Computed values

Compound	Space group	Case	Theory	Remark	Transition level above the valence band top at -2% biaxial strain in the (001) plane (+1/0) [eV]
beta-Ga2O3	C2/m	Zn on Ga's site next to interstitial Li, in its lowest form at each charge	HSE06	the supercell may bias an open shell's anisotropy; its two charges lie on unlike sites or axes; a charge isn't stable at this strain; not checked against measurements	0.432